First-principles data

Hf2TiRh3 (space group P-3m1)
functional: r2SCAN meta-GGA
λ at the reflectance dip: 560 nm
reflectance R(λ_dip): 32 %

Y3Ir2PtIn2Sn (space group Amm2)
functional: r2SCAN meta-GGA
5p-projected electron count per Sn site in the occupied bands: 2.8
occupied Sn 5p band center relative to the Fermi level: -3.27 eV

CaMgHgF6 (space group P42nm)
functional: r2SCAN meta-GGA
VB1–VB2 splitting: 0.00 eV

C3H11ClNOP (space group P-1)
functional: r2SCAN + spin-orbit coupling
r2SCAN-calculated gap including spin-orbit effects: 5.70 eV

TiMnPt2Ga2 (space group P-3m1)
functional: r2SCAN meta-GGA
volume per atom: 15 Å3/atom

BaRhIn4 (space group Pmma)
functional: r2SCAN meta-GGA
5p-projected electron count per Ba site in the occupied bands: 5.9
occupied Ba 5p band center relative to the Fermi level: -13.75 eV
4d-projected electron count per Rh site in the occupied bands: 8.5
occupied Rh 4d band center relative to the Fermi level: -2.28 eV
5s-projected electron count per In site in the occupied bands: 1.2
occupied In 5s band center relative to the Fermi level: -5.36 eV

InCr3Se3 (space group P63/m)
functional: r2SCAN meta-GGA
ΔEf: -0.5 eV/atom

Rb2CoPd2S4 (space group Fmmm)
functional: r2SCAN + spin-orbit coupling
magnetocrystalline anisotropy constant: 0.35 MJ/m³
magnetic anisotropy energy (MAE): 0.46 meV per magnetic atom

Sc2Fe5ZnB2 (space group P4/mbm)
functional: r2SCAN meta-GGA
local magnetic moment on Sc: -0.40 μ_B
local magnetic moment on Zn: -0.06 μ_B
local magnetic moment on B: -0.19 μ_B

Hf6Ru7Ga16 (space group Fm-3m)
functional: r2SCAN meta-GGA
imaginary part of the dielectric constant due to interband transitions at 3 eV: 10
imaginary part of the dielectric constant due to interband transitions at 5 eV: 12

ZrNb2Ru3 (space group Cmmm)
functional: r2SCAN meta-GGA
λ at the reflectance dip: 700 nm
reflectance R(λ_dip): 52 %

Ti2ReZn (space group P4/mmm)
functional: r2SCAN meta-GGA
ΔEf: -0.4 eV/atom